DFT results

HfSnS4 (P3m1, trigonal) (+3% uniaxial strain parallel to [1-100]) was studied in PET-OMat-S+D3(BJ) (machine-learned potential), where its lowest optical phonon at the zone centre (negative if imaginary) equals 19.56 cm⁻¹.

Ga2Al4PNAs4 (Cm, monoclinic) was studied in PET-MAD-S 1.6 (machine-learned potential), where its lowest optical phonon at the zone centre (negative if imaginary) equals 82.56 cm⁻¹.

Ca4P2ClI (R-3m, rhombohedral) was studied in HSE06 hybrid DFT, where its lowest optical phonon at the zone centre (negative if imaginary) equals 48.41 cm⁻¹.

Within DFT (PBEsol), ZrTe (P-6m2) (+0.8% biaxial strain in the (10-10) plane) is found to have a lowest optical phonon at the zone centre (negative if imaginary) of 203.8 cm⁻¹.